Simulation summary

Compound & Space group & Functional & Result \\
\hline
VTaS$_5$ & I4mm & DFT (PBEsol) & mass per unit volume 3.009 g cm⁻³; average nearest-neighbor distance 2.210 Å; lattice parameter a 6.250 Å; cell length c 11.08 Å; average S-site bond length (2 nearest neighbors) 2.266 Å \\
GaAg$_6$Sb & P-6m2 & rev-vdW-DF2 & DOS within ~0.2 eV of E$_F$ 0.274 states/eV per atom \\